Fe_{Ni} in CoNiB in Ima2 (1 out of 8) was studied in SevenNet-0 (machine-learned potential), where its substitutional energy equals -0.11 eV. Hf_{La} in rhombohedral lanthanum aluminate in R-3c (1 out of 8) was studied in DFT-PBEsol, where its substitutional energy equals 4.10 eV.